hexafluorobutadiene adsorbed on bare cubic TaN(100), distorted, coverage 0.65 per nm², intact; r2SCAN+rVV10 (remark: the thin slab distorts; the surface is metastable, as it has a lower form; at best metastable, as a reacted form is lower in r2SCAN+rVV10); minimum C-Ta distance between adsorbate C and surface Ta 2.27 Å; minimum F-Ta distance between adsorbate F and surface Ta 2.45 Å; largest Δd(C-C) on adsorption 0.200 Å; largest change in d(C–F) from the free to the adsorbed molecule 0.158 Å